First-principles data

Crystal  Space group  Method  Formation enthalpy [eV per atom]
Nb3Ti2  #166  SevenNet-0 (machine-learned potential)  0.01
Pd2AuNi5  #65  DFT (PBEsol)  0.07
GaPt2LaGe  #107  DFT-LDA  -0.91
Ti4MoC5  #87  PET-OMAD-S (machine-learned potential)  -0.80
TiRh2Pd  P4/mmm  LAK  -0.55
AlHf2Si2  #71  r2SCAN meta-GGA  -0.67
Al7P4Sb2As  #1  DFT (PBEsol)  -0.40
Li3RbCsI5  #8  HSE06 hybrid DFT  -1.54